Formula  Symmetry  Case  Functional  Remark  Result
SrNbPO₂  P4/mmm, tetragonal  -  LDA  -  electronic density of states near the Fermi level (within about 0.2 eV) 0.122 states/eV per atom
Ti₂N₂Se  P6₃/mmc, hexagonal  on the lattice of Hf2N2Se  r²SCAN  -  electronic density of states near the Fermi level (within about 0.2 eV) 0.166 states/eV per atom; GH 31.73 GPa; polycrystalline Young's modulus (Hill) 82.39 GPa; stiffness matrix element C11 127.9 GPa; stiffness matrix element C12 58.94 GPa; stiffness matrix element C13 34.63 GPa
inverse perovskite Yb₃AlC  -  on the lattice of Yb3InC  r²SCAN  doubtful: two programs disagree under PBEsol  electronic density of states near the Fermi level (within about 0.2 eV) 1.469 states/eV per atom
Cr₂NiB₂  Immm, orthorhombic  -  vdW-DF-cx  -  electronic density of states near the Fermi level (within about 0.2 eV) 0.570 states/eV per atom